Within DFT-r2SCAN, interstitial C near the interface of amorphous HfO2 on amorphous InGaZn4O7 (4.3 Å into the amorphous HfO2 from interface 1, bonded to 3 O at charge +4, bonded to 1 Hf + 2 O at charge +2) (remark: one site in one model; one charge is only metastable; includes a wider rearrangement of the stack; not converged with the cell's size; the same calculation in HSE06 missed its lab check) is found to have a (+4/+3) charge transition level above the a-InGaZn4O7 VBM of 3.15 eV, a (+4/+2) charge transition level above the a-InGaZn4O7 VBM of 2.28 eV and a (+3/+2) charge transition level above the a-InGaZn4O7 VBM of 1.42 eV.